At the r²SCAN ΔSCF on r²SCAN+rVV10 geometries level, a C atom (bonded to H and 2 C; one of 5 alike) of intact adsorbed SiPh(OMe)3 on dried amorphous SiO2, with strained, exposed Si and 1.4 free OH per nm² (coverage 0.69 per nm²) (remark: its lab check passed, but had no case like this; one small patch, and a learned potential made the glass; the surface is metastable, as it has a lower form; at best metastable, as a reacted form is lower) shows a BE(C 1s) relative to E_vac of the surface prior to adsorption (single-line experimental calibration) of 290.88 eV.

At the PBEsol ΔSCF on r²SCAN+rVV10 geometries level, a C atom (bonded to 3 H and Pt; one of 3 alike) of intact adsorbed Pt(MeCp)Me3 on clean Ge(100)-p(2×2) with buckled dimers (adsorption density 0.78 nm⁻²) (remark: its lab check passed, but had no case like this; partly dissociated, with a bond stretched by over 18%; at best metastable, as a reacted form is lower) shows a BE(C 1s) relative to E_vac of the surface prior to adsorption (single-line experimental calibration) of 288.17 eV.

According to HSE06 ΔSCF on r²SCAN+rVV10 geometries, a C atom (bonded to 3 H and C; 4.4 Å above the adsorbate-free surface's top heavy atom) of intact adsorbed acetylacetone (enol) on hydroxylated monoclinic HfO2(001), with 7.6 bridging OH per nm² (coverage 0.95 per nm²) (remark: its lab check passed, but had no case like this; at best metastable, as a reacted form is lower) has a BE(C 1s) relative to E_vac of the surface prior to adsorption (single-line experimental calibration) of 291.02 eV.

At the PBEsol ΔSCF on r²SCAN+rVV10 geometries level, a C atom (in C9H24N3Zr; bonded to 3 H and C; one of 3 alike) of the adsorbed product of the step N-H* + Zr(NEtMe)4 → N-Zr(NEtMe)3* + HNEtMe on NH₂/NH-terminated β-Si₃N₄(0001) with 6.0 NH₂ nm⁻² and 6.0 NH nm⁻² (adsorption density 0.67 nm⁻²) (remark: its lab check passed, but had no case like this; the product may have lower forms) shows a BE(C 1s) relative to E_vac of the surface prior to adsorption (single-line experimental calibration) of 288.87 eV.

According to RPBE ΔSCF on r²SCAN+rVV10 geometries, a C atom (bonded to 2 H, C and P) of intact adsorbed BuPO3H2 on O(2×2)/Ru(0001) surface with hcp-site O at 1/4 ML coverage (adsorption density 0.57 nm⁻²) (remark: its lab check passed, but had no case like this) has a binding energy of the C 1s photoemission line (zero at the Fermi level, calibrated using one measured line) of 285.18 eV.

According to PBEsol ΔSCF on r²SCAN+rVV10 geometries, a C atom (in C2H5Zn; bonded to 2 H, C and Zn) of the adsorbed product of the step N-H* + ZnEt2 → N-ZnEt* + C2H6 on AlN(101̄0) with one NH₂ adsorbed at each top-layer Al site and one H at each top-layer N site (adsorption density 1.08 nm⁻²) (remark: its lab check passed, but had no case like this; the product may have lower forms) has a BE(C 1s) relative to E_vac of the surface prior to adsorption (single-line experimental calibration) of 288.12 eV.

According to PBEsol ΔSCF on r²SCAN+rVV10 geometries, a C atom (bonded to 2 C and N) of intact adsorbed aniline on (11̄02) face of alpha-phase Al₂O₃, hydroxylated to 4.1 terminally bound and 4.1 bridge-bonded OH per nm² (adsorption density 0.82 nm⁻²) has a BE(C 1s) relative to E_vac of the surface prior to adsorption (single-line experimental calibration) of 290.88 eV.

According to RPBE ΔSCF on r²SCAN+rVV10 geometries, a C atom (in C11H10Co2O5; bonded to O and Co; C-O 1.14 Å, C-Co 1.72 Å) of the adsorbed product of the step CCTBA → CO* + C11H10Co2O5* (CCTBA dissociates at its Co-C bond) on clean Pt(111) surface (adsorption density 0.94 nm⁻²) (remark: its lab check passed, but had no case like this; the program warned about the relaxation's electronic state; the product may have lower forms) has a binding energy of the C 1s photoemission line (zero at the Fermi level, calibrated using one measured line) of 285.98 eV.